Simulation summary

According to DFT-r2SCAN, an In atom (bonded to 5 O; 3.31 Å from the defect) at an O vacancy (charge +2; the missing O was bonded to 3 In and 1 Ga; nearest metals Ga at 2.1 Å, In at 2.4 Å, In at 2.6 Å, Ga at 3.2 Å and In at 3.3 Å) in indium gallium oxide (amorphous, 2 In per 1 Ga) (remark: such values missed their lab check, which had only other elements; a learned potential made the glass) has a C_Q(¹¹⁵In) of -296 MHz and a η (EFG) of 0.03.
According to rev-vdW-DF2, SiH3N(C(CH3)(NCH(CH3)2))(CH(CH3)2)(ads) on Co(0001) (remark: some starts fell apart, so it may be short-lived) has a ΔE_ZPE upon adsorption of -0.04 eV, a net charge of the adsorbed species by Bader analysis of -0.04 e, a ΔΦ_ads at an area of 1.33 nm² per adsorbate of -0.81 eV and a harmonic ν_max of the adsorbate of 3041 1/cm.
According to CCSD(T)//ωB97X-D3(BJ), the Mo(PF3) + CO dissociation channel of the isolated Mo(CO)(PF3) molecule (remark: not checked against measurements; some of this molecule's thresholds have a large triples correction; a ground state's spin is unsure) has a D_0 of 1.83 eV.
According to HSE06 on r2SCAN+rVV10 geometries, antipolar orthorhombic Pbca ZrO2 with a bismuth cation fraction of 6.25% and a compensating oxygen-vacancy concentration of 1.56% of O sites (stress-free, one quasi-random Zr30Bi2O63 cell) (remark: not checked against measurements) has an energy difference from the polar Pca2_1 phase, E − E(Pca2_1) of -0.4 meV per formula unit.
According to PBEsol on r2SCAN+rVV10 geometries, a free-standing (112) film of 8 cation layers cut from tetragonal (P42/nmc) ZrO2 (indexed on a 3.6 × 3.6 × 5.2 Å cell, with 3 H2O taken up on each face per 37 Å² cell) (remark: not checked against measurements) has a parent bulk phase energy with the monoclinic (P21/c) bulk set to zero of 78.7 meV per cation.
According to ωB97X-D3(BJ), gaseous NiCp(allyl) (name: (allyl)(cyclopentadienyl)nickel) has a Hirshfeld partial charge on nickel of 0.10 e, a Hirshfeld partial charge on the cyclopentadienyl (Cp) ligand of -0.08 e and a net charge on the allyl group from Hirshfeld population analysis of -0.02 e.
At the RPBE on rescaled rev-vdW-DF2 geometries level, W_Ni in NiSi(010) (Ni/Si-terminated, site depth 1.6 Å) (axes b < a < c) (remark: the same calculation in rev-vdW-DF2 missed its lab check on pure metals) shows an E_sub (W from W(s), Ni to FM Ni(s)) of 1.49 eV and an impurity segregation energy, E(this site) − E(same site type 5.0 Å deep) of -0.56 eV.
At the RPBE//r2SCAN+rVV10 level, the reaction Zn* + 2 Cl* + PMe3(g) → Zn vacancy + ZnCl2(PMe3)(g) at a top Zn atom (originally bonded to 4 Cl) on δ-phase ZnCl2(100) (1.82 nm² cell) (remark: not checked against measurements) shows an energy of the overall reaction per atom removed of 0.44 eV.